Calculated properties

1. (100) Cu<sub>2</sub>In<sub>2</sub>Sb surface (#12), film 12.8 angstroms in thickness: HSE06 hybrid DFT average DOS within approximately ±0.2 eV of the Fermi level 0.367 states/eV per atom
2. Ga<sub>4</sub>Al<sub>4</sub>NP<sub>7</sub> (#8), neutral oxygen interstitial, 32-atom simulation cell, with respect to the elemental phases: BLYP (remark: doubtful: it includes the strain energy of another functional's geometry) formation enthalpy -1.78 eV
3. graphite (C) (#194), beryllium on a lattice site (site 1 of 2), sublattice concentration 1/48: PET-OMat-S (machine-learned potential) (remark: doubtful: it includes the strain energy of another functional's geometry) substitutional energy 4.99 eV
4. Ba<sub>2</sub>Au<sub>3</sub>InGa<sub>4</sub> (#115), neutral gallium-on-gold antisite (4-fold site), 30-atom simulation cell, with respect to the elemental phases: MACE-MPA-0 (machine-learned potential) formation enthalpy 0.19 eV
5. Au2SnSb (R3m): MACE-MPA-0 (machine-learned potential) minimum optical phonon frequency ω<sub>min</sub> at the Γ point (imaginary modes negative) 50.87 cm^-1
6. PbSnSTe (P21/m), (010) surface, 4.3 Å film: HSE12 calculated energy gap 2.01 eV
7. Ti3SiGe5 (C2): PET-MAD-S 1.6 (machine-learned potential) v<sub>t</sub> (polycrystal) 3.457 km/s, Debye temperature Θ<sub>D</sub> from the average sound velocity 456.8 K
8. Nb<sub>2</sub>Ge (#140), hafnium dopant on a niobium site, sublattice concentration 1/16: DFT (PBEsol) average DOS within approximately ±0.4 eV of the Fermi level 0.699 states/eV per atom
9. CaMgRu2O6 (P312): DFT-LDA (remark: not the ground state) magnetic moment 0.00 μ_B/atom
10. In<sub>2</sub>Al<sub>3</sub>As<sub>4</sub>Sb (#44): r2SCAN meta-GGA average electron effective mass 0.09 m_e
11. (100) Ti<sub>2</sub>NbGe<sub>2</sub> surface (#127), film 13.6 angstroms in thickness: DFT (PBEsol) average DOS within approximately ±0.2 eV of the Fermi level 0.790 states/eV per atom
12. CaZn<sub>2</sub>Ga<sub>3</sub> (#191), gold dopant on a zinc site, sublattice concentration 1/12: DFT-LDA (remark: doubtful: it includes the strain energy of another functional's geometry) substitutional energy -0.77 eV
13. Mg2Sc6N (Fm-3m), neutral Mg-on-Sc antisite, 36-atom cell: DFT (PBEsol) average DOS within approximately ±0.4 eV of the Fermi level 1.090 states/eV per atom
14. (101) Au<sub>4</sub>Cu surface (#139), film 11.3 angstroms in thickness: r2SCAN+SOC work function 5.00 eV
15. (111) Fe<sub>3</sub>Sn surface (#221), film 6.5 angstroms in thickness: DFT-LDA (remark: doubtful: it includes the strain energy of another functional's geometry) γ<sub>surf</sub> 1.67 J m⁻²
16. SrZrN<sub>2</sub> (#166), neutral strontium vacancy, 52-atom supercell: r2SCAN meta-GGA mean outward NN displacement Δr around the defect 0.121 Å, maximum host-atom displacement 0.153 Å